DFT results

Compound, System, Method, C-H distance in the transition state (breaking bond) [Å], Magnitude of the transition state's imaginary frequency (rigid slab) [cm-1], Net Bader charge on the adsorbate in the transition state [e], Zero-point correction to the forward barrier [eV]
reaction Rh(acac)3* → Rh(CH3C(O)CHC(CH2)O)(acac)2* + H* on Rh(111) precovered with 15.9 Zn per nm², "1.57 nm² cell, acac: acetylacetonate", rev-vdW-DF2, 1.69, 1081, -0.65, -0.24
CCHCHCHO* → CCHCHCO* + H* on Pt(111), -, rev-vdW-DF2, 1.56, 619, -0.17, -0.14